Computed values

One Xe atom in OSG (SiCOH) with one methyl group per Si atom (modeled as Si22C22O33H66) (at one supercell's bottleneck, with a closest Xe–H contact of 2.77 Å and its centre 1.92 Å from the nearest atom of the empty host) was studied in PBE0-D3(BJ) on r2SCAN+rVV10 geometries (remark: not checked against measurements; the glass is a bond-switching model), where its permeation activation energy E_P (maximum along the most favorable pathway through the glass, measured from the free gas) equals 0.92 eV and its migration barrier from the lowest-energy site to the highest saddle point on the most favorable path through the glass equals 1.07 eV.